Calculated properties

| Crystal | Symmetry | Case | Method | Remark | Result | expt. |
|---|---|---|---|---|---|---|
| In2GaAl2P5 | Cm | In_{i}[0], 30-atom cell | PBEsol | - | calculated largest Eg near the Fermi energy 1.015 eV; calculated gap between the highest occupied and lowest unoccupied levels 0.000 eV | - |
| Sc4AlInN6 | C2/m | Cd_{Sc} (site 1 of 2), 1 in 8 | PBE | - | cell parameter a 16.44 Å; length of lattice vector b 3.194 Å; unit-cell parameter c 5.532 Å; average bond length at the dopant site (6 nearest neighbors) 2.335 Å; ΔV/V (per-atom volumes) 1.395 % | - |
| CoPtGeSi | Pmn2_1 | (100) slab, 8.7 Å film | optB86b-vdW | - | calculated band-gap energy 0.00 eV | - |
| h-BN-type MgO | - | (11-20) slab, 8.8 Å film | HSE06@PBE | - | electron affinity χ 2.04 eV | MgO (Fm-3m): electron affinity = 1.2 eV |
| ordered W0.5Mo0.5C | P-6m2 | (11-20) slab, 4.3 Å film | PBEsol | - | electron work function 4.47 eV | - |
| TiMo3N2 | Imm2 | - | PBE | - | atomic volume 12.0 Å³/atom | - |
| WMo3 | Cmmm | (010) surface, 8.9 Å film | WC | - | electron work function 4.39 eV | - |
| SrCdSbF | P4/nmm | (100) slab, 8.9 Å film | HSE06@PBE | - | ionization potential (IP) 3.34 eV | - |
| VMnB2 | Amm2 | - | MACE-MPA-0 (machine-learned potential) | without LO-TO splitting | highest phonon wavenumber at q = 0 (without LO–TO splitting) 704 cm^-1 | - |
| Ge2Sb2Te5 | Cm | - | PET-MAD-S 1.6 (machine-learned potential) | - | atomic volume 31.9 Å³/atom | - |
| WCoCuAl | P4mm | (110) slab, 7.9 Å film | r2SCAN+rVV10 | - | magnetic moment 0.29 μB per atom | - |
| CoFe | P2_1/m | (010) slab, 10.0 Å film | PET-OMat-S (machine-learned potential) | - | surface formation energy 2.34 J/m² | - |